DFT results

LC-ωPBE-D3(BJ)/SMD//B3LYP-D4 with no outer waters run on the aqueous conversion of [Cd(C2H3O2)2(H2O)3] (distorted octahedral, singlet, ligand bound by 3 carboxyl O) to [Cd(C2H3O2)2(H2O)4] (octahedral, singlet, ligand bound by 2 carboxyl O), balanced by liquid water; ligand, in any protonation state: acetate (remark: not checked against measurements) finished: change in standard Gibbs free energy at 25 °C = 12.2 kJ/mol